Compound, Space group, Functional, Remark, ΔH_mix relative to Fe5Al3 (Cmmm) and Ni5Al3 (Cmmm) [meV per atom]
Al3Ni3Fe2, "Amm2, no. 38", DFT (r2SCAN), doubtful: the cell and its end members may not have kept one structure, -48.43